First-principles data

β-Si3N4(0001) surface terminated with 6.0 NH2 and 6.0 NH per nm², band of the twist of NH2 bonded to Hf and Si (one mode per cell) at the reacting site after the step N-H* + Hf(NMe2)4 → N-Hf(NMe2)3* + HNMe2, 1.5 nm² supercell | rev-vdW-DF2 (remark: not checked against measurements; the product may have lower forms) | infrared intensity (per cell, field normal to the surface) 0.8 km/mol